formula & case & theory & remark & ¹H HFC A$_{xx}$ (principal value of smallest magnitude) [MHz] & ¹H principal hyperfine coupling constant (intermediate in magnitude) [MHz] & strongest principal component of the ¹H hyperfine interaction [MHz] \\
\hline
diamond cubic Si & lattice vacancy next to a hydrogen interstitial defect, charge -1, spin 1, about C3v symmetry, nucleus: H with 1 Si at 1.48 Å, part of the defect, 2.72 Å from the atom with the most spin & HSE & the ground state is unsure & -0.47 & -1.79 & -1.79 \\